Calculated properties

- Pt₁₂FeMg₃ [P4/mmm, #123]: r2SCAN meta-GGA nearest-neighbour Fe–Pt distance 2.73 Å, Pt–Pt nearest-neighbor distance 2.73 Å, nearest-neighbour Mg–Pt distance 2.77 Å
- Ti₈CO₃ [C2/m, #12]: r2SCAN meta-GGA Ti-3d N(E_F) per eV per Ti atom 0.67, C-2p N(E_F) per eV per C atom 0.13, O-2p N(E_F) per eV per O atom 0.044